Computed values

When Y5MgIn6 (space group Immm) is calculated with r²SCAN, the field gradient Vzz (Mg) is -1.00 ×10²¹ V/m², the field gradient's asymmetry (Mg) is 0.45, the quadrupole coupling size (Mg) is 4.80 MHz and the highest NQR line (Mg) is 1.39 MHz.

We ran r²SCAN on Ag2CuCdCl6 (space group P1) and found that its mean electron effective mass is 11.00 electron masses.

When RbSrVS4 (space group P21/m, monoclinic) is calculated with r2SCAN+rVV10, the shear modulus is 8.6 GPa, the Young's modulus is 22.6 GPa, the Poisson ratio is 0.32, the density is 3.08 g/cm³, the hydrostatic bulk modulus is 19.7 GPa and the universal anisotropy index is 4.2.

When LaPtCuGe2 (space group I-4m2, tetragonal) is calculated with r²SCAN, the interband ε2 (3 eV) is 11 and the interband ε2 (5 eV) is 8.9.